Within r²SCAN, tetragonal Ru-Pt-Ni-Al compound Ru₂PtNiAl₄ (110) (#99) (film 8.5 angstroms in thickness) is found to have a work function of 4.87 eV.

Within HSE, tetragonal Au-Ag compound AuAg₈ (110) (#139) (film 12.2 angstroms in thickness) is found to have a work function of 4.12 eV.

Within TASK, tetragonal Nb-Pt compound NbPt₂ (110) (#139) (film 9.6 angstroms in thickness) is found to have a work function of 4.45 eV.

The (112̄0) surface of rhombohedral barium strontium rhodium germanide (BaSrRhGe) (#160) (film 8.6 angstroms in thickness) was studied in HSEsol+SOC, where its work function equals 2.74 eV.

The (110) surface of TiV2Cr (P4/mmm) (6.2 Å film) was studied in DFT-LDA, where its work function equals 4.80 eV.

Within HSE, tetragonal Ta-Mo-Mn compound Ta₂MoMn (110) (#123) (film 6.6 angstroms in thickness) is found to have a work function of 4.73 eV.

Within r²SCAN, the (101) surface of tetragonal yttrium indium selenide (Y₈InSe₄) (#87) (film 3.8 angstroms in thickness) is found to have a work function of 3.30 eV.

rhombohedral Ba-Ni compound BaNi₃ (112̄0) (#166) (film 4.1 angstroms in thickness) was studied in GGA-PBEsol, where its work function equals 3.59 eV.

Within r2SCAN+rVV10, tetragonal V-Mo-Mn compound V₄MoMn₅ (101) (#123) (film 11.2 angstroms in thickness) is found to have a work function of 4.01 eV.

A slab cut parallel to the (100) plane of Ta-Nb-Al compound Ta₂NbAl₂ (thickness: approx. 14 Å, indexing: ordered cell, substitution: In for outermost Al) was studied in optB88-vdW, where its work function equals 4.23 eV.

Within HISS+SOC, tetragonal Mg-Y-Au compound MgY₂Au (110) (#123) (film 7.8 angstroms in thickness) is found to have a work function of 3.62 eV.

rhombohedral Ir-Rh compound IrRh₄ (101̄1) (#166) (film 9.3 angstroms in thickness) was studied in r²SCAN, where its work function equals 4.90 eV.

Within r2SCAN+D3(BJ), monoclinic Ag-In-Sn compound Ag₈In₂Sn (001) (#12) (film 12.7 angstroms in thickness) is found to have a work function of 4.24 eV.

monoclinic Mg-Y-Ga compound Mg₂YGa₄ (001) (#15) (film 11.5 angstroms in thickness) was studied in HSE, where its work function equals 3.99 eV.

The (110) surface of ZrAuGa (F-43m) (17.6 Å film) was studied in GGA-PBEsol, where its work function equals 3.96 eV.

The (110) surface of V2RhPt3 (Pmm2) (6.6 Å film) was studied in WC, where its work function equals 5.13 eV.

The (001) surface of β-FeB (Pnma) (7.9 Å film) was studied in DFT-LDA, where its work function equals 4.93 eV. Experimentally, FeB (Pnma) has a work function of 3.6 eV.

tetragonal Sc-Pt-Zn compound ScPt₅Zn₄ (101) (#123) (film 11.4 angstroms in thickness) was studied in GGA-PBEsol, where its work function equals 4.59 eV.

rhombohedral Ba-Sr-Ag compound Ba₂SrAg (112̄0) (#160) (film 9.0 angstroms in thickness) was studied in HSE, where its work function equals 2.42 eV.

Within DFT-LDA, the (0001) surface of rhombohedral rhodium palladium arsenide (RhPd₃As₈) (#148) (film 10.4 angstroms in thickness) (remark: doubtful: the cells may differ in a second way, such as a distortion that only some of them made, so their differences needn't come from the stated change) is found to have a work function of 5.00 eV.

Within MGGAC, tetragonal ordered Mg₂.₅Zn₀.₅Ag₂ (101) (#123) (film 9.8 angstroms in thickness) is found to have a work function of 3.71 eV.

The (11-20) surface of Au2SnBi (P-6m2) (4.5 Å film) was studied in HSE (remark: doubtful), where its work function equals 4.18 eV.

monoclinic Mg-Ru-Ga compound MgRuGa₂ (010) (#14) (film 3.7 angstroms in thickness) was studied in r²SCAN, where its work function equals 3.90 eV.

Within HISS, monoclinic Ca-Pd-Au compound Ca₂Pd₂Au₃ (001) (#12) (film 6.4 angstroms in thickness) is found to have a work function of 4.27 eV.

Within r²SCAN, the (010) surface of orthorhombic titanium gallium silicide (Ti₂GaSi₃) (#38) (film 3.6 angstroms in thickness) is found to have a work function of 4.65 eV.

Within r2SCAN+SOC, hexagonal Au-Al compound AuAl (0001) (#193) (film 4.8 angstroms in thickness) is found to have a work function of 4.61 eV.

Within r2SCAN+SOC, a 2D sheet of trigonal TaSeTe (#156) (2-layer) (remark: doubtful) is found to have a work function of 4.80 eV.

Within GGA-PBEsol, the (001) surface of monoclinic nickel gold silicide (Ni₄Au₂Si₇) (#12) (film 14.9 angstroms in thickness) is found to have a work function of 4.92 eV.

The (110) surface of orthorhombic palladium selenide (Pd₃Se) (#63) (film 9.1 angstroms in thickness) was studied in r²SCAN, where its work function equals 5.01 eV.

tetragonal Ta-Rh-In compound Ta₄Rh₅In (110) (#123) (film 6.1 angstroms in thickness) was studied in r2SCAN+rVV10+SOC, where its work function equals 4.59 eV.

Within HSE, the (100) surface of Zr4N3 (I4/mmm) (6.8 Å film) is found to have a work function of 2.46 eV.

Within r²SCAN, a slab cut parallel to the (101̄0) plane of hafnium cobalt germanide (Hf₂Co₃Ge) (film thickness ~9 Å, plane indexed on the ordered lattice) is found to have a work function of 4.08 eV.